Computed values

Calculations on a two-dimensional (2D) nanosheet of WSSe in P-3m1, trigonal (thickness of 5 layers) with PET-OMAD-S+D3(BJ) (machine-learned potential) yield a cleavage energy of 1.0 J/m2.